Computed values

When wurtzite SiGe (P63mc) is calculated with SevenNet-0 (machine-learned potential), the volume is 22 Å³/atom.
When tetragonal Be1 Te2 Zn1 (P-4m2) (-0.75% uniaxial strain parallel to [001]) is calculated with r²SCAN, the lattice constant a is 4.163 Å, the lattice constant c is 5.882 Å, the density is 5.369 g/cm³, the mean distance to the nearest neighbour is 2.516 Å, the shortest distance from Te to its first shell of neighbours is 2.482 Å and the longest distance from Te to its first shell of neighbours is 2.619 Å.
We ran GGA-PBEsol on Ta2O5 (Cmmm) (at 6 GPa) and found that its elastic Debye temperature is 411.2 K.
We ran GGA-PBEsol on trigonal As2 Ca1 Ni2 Sc1 (P-3m1) and found that its bulk modulus is 96 GPa.
When tetragonal Ag1 Au1 Ca6 In4 (I4/mmm) is calculated with GGA-PBEsol, the lowest optical phonon at the zone centre (negative if imaginary) is 24.19 cm⁻¹.
When 4H-Ge (P63/mmc) (-1.6% uniaxial strain along [11-20]) is calculated with r²SCAN+D3(BJ), the energy relative to the unstrained cell is 2.726 meV/atom and the uniaxial stress, positive in tension is -2.418 GPa.
When cubic Ag1 Hf1 Pd1 Sn1 (F-43m) is calculated with MS-PBEl, the formation energy is -0.4 eV/atom.
When Sn2PbSi5 (P-42m) is calculated with HSE, the theoretical smallest direct gap is 0.544 eV.
When La2Rh3Ge (R-3m) (-3% biaxial strain in the (0001) plane) is calculated with GGA-PBEsol (remark: without LO-TO splitting), the highest zone-center phonon is 277 cm-1.
We ran HSE on tetragonal Al5 Pt1 Ru4 (P4/mmm) and found that its volume is 13 Å³/atom.
When RbAuSeS2 (C2/c) is calculated with HSE, the theoretical band gap is 2.5 eV.
When hexagonal Mo1 S1 Te1 (P-6m2) is calculated with HSE06+D3(BJ) (remark: without LO-TO splitting), the highest zone-center phonon is 471 cm-1.
We ran r²SCAN on monoclinic Ba8 Cd1 Zn3 (C2/m) and found that its density of states within about 0.4 eV of the Fermi level is 0.942 states/eV per atom, its highest zone-centre vibration of the computed cell is 98.32 cm⁻¹ and its energy of mixing from Ba2Zn and Ba2Cd in the I4/mmm structure is 3.005 meV/atom.
We ran GW (G₀W₀@PBE) on rock-salt LiCl (Fm-3m) and found that its theoretical smallest direct gap is 9.291 eV. Measurements on it find a band gap of 9.4 eV (rock salt, mostly low-temperature values).
We ran GGA-PBEsol on trigonal C1 N5 Nb5 Ti1 (P3m1) and found that its volume is 11 Å³/atom.
When orthorhombic As1 Ga5 N1 P3 (Imm2) is calculated with GGA-PBEsol (remark: without LO-TO splitting), the highest zone-center phonon is 449 cm-1.